Computed values

magnesium aluminum oxide MgAl10O16 [R3m], +1.6% uniaxial strain along [1-100], other dimensions held by PBE0 => theoretical band gap 7.19 eV
Bi2GeN2O2 [P-3m1] by mTASK => m_h* (harmonic average over directions) 1.078 m₀, median of the optical transition energies 5.797 eV
B3AlNAs3 [P3m1] by HSE06 (remark: without LO-TO splitting) => highest optical phonon frequency at Γ 935 cm-1
HoAs2O4Cl [P4/mmm] by r²SCAN => maximum site-projected spin moment 3.883 Bohr magnetons
AlGaS2Te [Pmm2] by TM => m_h* (harmonic average over directions) 2.019 m₀
TiCo2Al5 intermetallic [I4/mmm] by PBEsol => ΔE_f -0.51 eV atom⁻¹
fluorite-type NiSi2, +0.75% biaxial strain in the (001) plane by r²SCAN => electronic DOS in a window of about ±0.2 eV centered on the Fermi energy 0.274 states/eV per atom, Fermi-surface average of v_F 6.729 10⁵ m/s, elastic strain energy 0.264 meV per atom, average in-plane stress (σ_xx + σ_yy)/2 (tensile > 0) 0.876 GPa
Sc4P3S [Cmmm] by r2SCAN+D3(BJ) => volume 18.2 Å3/atom
monoclinic Ba2BiTaO6, +0.75% uniaxial strain along [001] by HSE06 => first-shell Ta bond distance (max.) 1.996 angstrom, strain averaged over the two transverse directions -0.248 %
Nb5C4N [R-3m] by PBEsol+DMFT => theoretical band gap 0.00 eV
strontium copper phosphide SrCu4P3 [P4/mmm] by HSE06 (remark: doubtful: it includes the strain energy of another functional's geometry) => ΔE_f -0.45 eV atom⁻¹
HfTa2Pt2S10 [C2/m], at 3 GPa by r2SCAN+D3(BJ) => R at 589 nm 38.67 %, n(589 nm) 3.311, extinction coefficient at 589 nm 1.735, n(193 nm) 2.081, extinction coefficient at 193 nm 1.632